Simulation summary

## (100) Y2MnAsO8 surface (space group I-4m2), thickness t = 3.5 Å
HSE06 results
net spin moment: 0.2 Bohr magnetons per atom

## (100) CoSn4 surface (space group P4/nbm), thickness t = 6.2 Å
HSE06 results
net spin moment: 0.3 Bohr magnetons per atom

## IrCoPtAl (space group P4mm)
PBEsol results
net spin moment: 0.6 Bohr magnetons per atom

## (001) Fe4B3 surface (space group C2/c), thickness t = 7.4 Å
PBEsol results
net spin moment: 0.9 Bohr magnetons per atom

## (110) L21 CrCo2Ge surface, thickness t = 4.0 Å
r²SCAN results
remark: doubtful
net spin moment: 0.5 Bohr magnetons per atom

## A-type holmium oxide
PBEsol+SOC results
remark: not the ground state
net spin moment: 1.6 Bohr magnetons per atom

## TiFe2Rh (space group F-43m), (110) surface, 8.3 Å film
r²SCAN results
remark: doubtful
net spin moment: 1.2 Bohr magnetons per atom

## (110) ordered Hf2.5Zr0.5Co2 surface (space group P4/mmm), thickness t = 4.4 Å
r²SCAN results
net spin moment: 0.0 Bohr magnetons per atom

## praseodymium arsenate (space group I4_1/a)
TASK results
net spin moment: 0.3 Bohr magnetons per atom

## Sc5Co4Ga (space group P4/mmm)
HSE06 results
remark: doubtful
net spin moment: 0.1 Bohr magnetons per atom

## Sc4Ti2Zn7 (space group R3m)
HSE06 results
net spin moment: 0.4 Bohr magnetons per atom

## LaBiFe2O6 (space group R32)
SCAN results
net spin moment: 1.0 Bohr magnetons per atom